Computed values

Ag_4 supported on the 0.5 ML (2×1) phase of O chemisorbed in the threefold hollows of Mo(110), lowest form found, unreacted with the surface
functional: RPBE
remark: the same calculation in r2SCAN+rVV10 missed its lab check; a larger cell may hold a lower, longer shape; rests on an intact structure that is metastable against reacting with the surface
dissociation energy into adsorbed 2-atom and 2-atom clusters: -0.03 eV

a 4-atom Mn cluster on monolayer MoSe2, lowest form found, unreacted with the surface
functional: HSE06+D3(BJ)//r²SCAN+rVV10
remark: the same calculation in r2SCAN+rVV10 missed its lab check; rests on an intact structure that is metastable against reacting with the surface
dissociation energy into adsorbed 2-atom and 2-atom clusters: 1.25 eV